{"formula": "InGa₂PAs₂", "sg": "Cm, #8", "xc": "DFT (PBEsol)", "ΔE_f [eV/atom]": -0.28}
{"formula": "In₂ZrF₆", "sg": "C2/m, #12", "xc": "DFT (PBEsol)", "ΔE_f [eV/atom]": -2.80}
{"formula": "YAgTe₂", "sg": "P3̄m1, #164", "xc": "WC", "ΔE_f [eV/atom]": -0.90}
{"formula": "WMo₂Pt", "sg": "P4₂/mmc, #131", "xc": "HSE06 hybrid DFT", "remark": "doubtful: it includes the strain energy of another functional's geometry", "ΔE_f [eV/atom]": -0.02}